Calculated properties

According to hybrid DFT (HSE06), the point defect Cu_Ga in gallium nitride (each chemical potential set to the energy per atom of the pure element) (remark: not checked against measurements) has a ΔH_f (E_F = E_VBM + E_g/2) of 4.06 eV, a favored charge state for the Fermi level at the gap center of -1 e, a formation energy at the VBM for charge state +1 of 4.29 eV, a formation energy at the VBM for charge state 0 of 4.63 eV, a formation energy at the VBM for charge state -1 of 5.67 eV and a formation energy at the VBM for charge state -2 of 8.51 eV.

According to rev-vdW-DF2 with HSE06 band edges, interstitial Ru in 2H-MoS2 in P63/mmc (with the pure elements as reservoirs) (remark: a lower state may be missing; not checked against measurements) has a ΔH_f (E_F = E_VBM + E_g/2) of 2.84 eV and a favored charge state for the Fermi level at the gap center of 0.00 e.

According to r²SCAN with HSE06 band edges, the point defect Si_Al in rhombohedral lanthanum aluminate in No. 167 (each chemical potential set to the energy per atom of the pure element) (remark: not checked against measurements) has a ΔH_f (E_F = E_VBM + E_g/2) of 0.85 eV and a favored charge state for the Fermi level at the gap center of 1 e.

According to rev-vdW-DF2 with HSE06 band edges, the point defect Sr_Si in 4H-silicon carbide (2a site, 4-fold coordinated by C, average neighbour distance 1.88 Å, with elemental reservoirs) (remark: not converged with the cell's size; not checked against measurements) has a ΔH_f (E_F = E_VBM + E_g/2) of 7.03 eV and a favored charge state for the Fermi level at the gap center of -1 e.

At the hybrid DFT (HSE06) level, the point defect As_Ta in ferroelectric lithium tantalate in No. 161 (each chemical potential set to the energy per atom of the pure element) (remark: a hybrid suits this metal reservoir poorly; not checked against measurements) shows a ΔH_f (E_F = E_VBM + E_g/2) of 6.91 eV, a favored charge state for the Fermi level at the gap center of 0.00 e, a formation energy at the VBM for charge state +1 of 6.03 eV, a formation energy at the VBM for charge state 0 of 6.91 eV and a formation energy at the VBM for charge state -2 of 14.47 eV.

At the r²SCAN with HSE06 band edges level, the point defect Sb_Zr in polar orthorhombic zirconia (each chemical potential set to the energy per atom of the pure element) (remark: not checked against measurements) shows a ΔH_f (E_F = E_VBM + E_g/2) of 7.30 eV and a favored charge state for the Fermi level at the gap center of 1 e.

At the hybrid DFT (HSE06) level, the point defect Pᵢ in 2H-molybdenum diselenide in No. 194 (each chemical potential set to the energy per atom of the pure element) (remark: a lower state may be missing; not checked against measurements) shows a ΔH_f (E_F = E_VBM + E_g/2) of 2.44 eV, a favored charge state for the Fermi level at the gap center of -1 e, a formation energy at the VBM for charge state 0 of 2.78 eV and a formation energy at the VBM for charge state -1 of 3.15 eV.

At the r²SCAN with HSE06 band edges level, Ta on Al's site in YAG (Y3Al5O12) in Ia-3d (on the 16a site with 6 O neighbours at a mean 1.92 Å, with the pure elements as reservoirs) (remark: not checked against measurements) shows a ΔH_f (E_F = E_VBM + E_g/2) of 0.32 eV and a favored charge state for the Fermi level at the gap center of 2 e.

According to hybrid DFT (HSE06), the point defect La_Hf in HZO in No. 4 (ordered alloy, chemical potentials referenced to the elemental phases) (remark: a hybrid suits this metal reservoir poorly; not checked against measurements) has a ΔH_f (E_F = E_VBM + E_g/2) of 1.81 eV, a favored charge state for the Fermi level at the gap center of -1 e, a formation energy at the VBM for charge state +1 of 2.77 eV and a formation energy at the VBM for charge state -1 of 4.68 eV.

At the hybrid DFT (HSE06) level, the point defect S_O in hexagonal lanthanum oxide in No. 164 (site 1a, first shell 6 × La and 6 × O at 2.94 Å on average, μ_i = μ_i(elemental)) (remark: not checked against measurements) shows a ΔH_f (E_F = E_VBM + E_g/2) of 1.92 eV, a favored charge state for the Fermi level at the gap center of 0.00 e and a formation energy at the VBM for charge state 0 of 1.92 eV.

According to rev-vdW-DF2 with HSE06 band edges, the point defect Cᵢ in α-antimony telluride (each chemical potential set to the energy per atom of the pure element) (remark: an unsure finite-size correction; a lower state may be missing; not checked against measurements) has a ΔH_f (E_F = E_VBM + E_g/2) of 3.24 eV and a favored charge state for the Fermi level at the gap center of -2 e.

According to rev-vdW-DF2 with HSE06 band edges, the point defect Sb_In in indium phosphide (each chemical potential set to the energy per atom of the pure element) (remark: not checked against measurements) has a ΔH_f (E_F = E_VBM + E_g/2) of 1.75 eV and a favored charge state for the Fermi level at the gap center of 1 e.

According to rev-vdW-DF2 with HSE06 band edges, the point defect As_Zn in zinc selenide (each chemical potential set to the energy per atom of the pure element) (remark: not checked against measurements) has a ΔH_f (E_F = E_VBM + E_g/2) of 2.45 eV and a favored charge state for the Fermi level at the gap center of 1 e.

According to hybrid DFT (HSE06), the point defect Mg_Sn in tetragonal tin monoxide (each chemical potential set to the energy per atom of the pure element) (remark: an unsure finite-size correction; not checked against measurements) has a ΔH_f (E_F = E_VBM + E_g/2) of -2.27 eV, a favored charge state for the Fermi level at the gap center of 0.00 e and a formation energy at the VBM for charge state 0 of -2.27 eV.

At the r²SCAN+rVV10 with HSE06 band edges level, Sn on Te's site in α-As2Te3 in C2/m (on the 4i site with 3 As neighbours at a mean 2.80 Å, with the pure elements as reservoirs) (remark: not checked against measurements) shows a ΔH_f (E_F = E_VBM + E_g/2) of 1.07 eV and a favored charge state for the Fermi level at the gap center of -1 e.

At the r²SCAN+rVV10 with HSE06 band edges level, the point defect P_In in indium arsenide (each chemical potential set to the energy per atom of the pure element) (remark: not checked against measurements) shows a ΔH_f (E_F = E_VBM + E_g/2) of 1.94 eV and a favored charge state for the Fermi level at the gap center of 2 e.

According to hybrid DFT (HSE06), the point defect Fᵢ in arsenic triselenide in No. 12 (each chemical potential set to the energy per atom of the pure element) (remark: a lower state may be missing; not checked against measurements) has a ΔH_f (E_F = E_VBM + E_g/2) of -1.68 eV, a favored charge state for the Fermi level at the gap center of -1 e, a formation energy at the VBM for charge state +1 of -1.92 eV and a formation energy at the VBM for charge state -1 of -1.16 eV.

At the r²SCAN with HSE06 band edges level, the point defect Cᵢ in tetragonal barium titanate in No. 99 (each chemical potential set to the energy per atom of the pure element) (remark: the perfect host is probably unstable at 0 K; a lower state may be missing; not checked against measurements) shows a ΔH_f (E_F = E_VBM + E_g/2) of 1.12 eV and a favored charge state for the Fermi level at the gap center of 4 e.

At the r²SCAN with HSE06 band edges level, the point defect Cu_Ga in corundum-type gallium oxide (each chemical potential set to the energy per atom of the pure element) (remark: not checked against measurements) shows a ΔH_f (E_F = E_VBM + E_g/2) of 3.96 eV and a favored charge state for the Fermi level at the gap center of 0.00 e.

According to hybrid DFT (HSE06), the point defect I_Se in γ-indium monoselenide in No. 160 (3a site, 3-fold coordinated by In, average neighbour distance 2.65 Å, with elemental reservoirs) (remark: not checked against measurements) has a ΔH_f (E_F = E_VBM + E_g/2) of 0.94 eV, a favored charge state for the Fermi level at the gap center of 1 e and a formation energy at the VBM for charge state +1 of 0.36 eV.

At the r²SCAN with HSE06 band edges level, interstitial Ru in wurtzite InN in P63mc (with the pure elements as reservoirs) (remark: an unsure finite-size correction; a lower state may be missing; not checked against measurements) shows a ΔH_f (E_F = E_VBM + E_g/2) of 2.83 eV and a favored charge state for the Fermi level at the gap center of 3 e.

At the r²SCAN with HSE06 band edges level, the point defect Ta_Ga in gallium phosphide (each chemical potential set to the energy per atom of the pure element) (remark: not checked against measurements) shows a ΔH_f (E_F = E_VBM + E_g/2) of 1.95 eV and a favored charge state for the Fermi level at the gap center of 0.00 e.

At the r²SCAN with HSE06 band edges level, the point defect H_O in ferroelectric lithium niobate in No. 161 (each chemical potential set to the energy per atom of the pure element) (remark: not checked against measurements) shows a ΔH_f (E_F = E_VBM + E_g/2) of 1.98 eV and a favored charge state for the Fermi level at the gap center of 3 e.

At the rev-vdW-DF2 with HSE06 band edges level, the point defect Ta_Al in CuAu-I GaAlAs₂ (ordered alloy, chemical potentials referenced to the elemental phases) (remark: not checked against measurements) shows a ΔH_f (E_F = E_VBM + E_g/2) of 2.96 eV and a favored charge state for the Fermi level at the gap center of 1 e.